compound & space group & case & method & remark & result \\
\hline
NpRh$_2$Si$_2$ & #139 & - & r2SCAN & - & D(E) averaged from about 0.2 eV below to about 0.2 eV above E$_F$ 0.559 states/eV per atom; spin polarisation of the electronic states near the Fermi level 27.83 %; maximum spin magnetic moment on a single atom 3.731 μB \\
C2CuN2Se2 & C2/m & at 1 GPa & SOGGA11 & doubtful & D(E) averaged from about 0.2 eV below to about 0.2 eV above E$_F$ 0.403 states/eV per atom; maximum spin magnetic moment on a single atom 0.000 μB \\
Y$_4$RuNi$_3$ & #139 & (001) in-plane biaxial strain of -1.5% & r2SCAN & - & D(E) averaged from about 0.4 eV below to about 0.4 eV above E$_F$ 0.576 states/eV per atom; energy relative to the unstrained structure 4.529 meV atom⁻¹; average in-plane stress (σ$_{xx}$ + σ$_{yy}$)/2 (tensile > 0) -2.515 GPa \\
AgCdSbS$_4$ & #1 & - & r2SCAN & - & orientationally averaged effective hole mass (harmonic average) 3.912 mₑ; ΔE vs. I$\bar{4}$ order 81.16 meV atom⁻¹ \\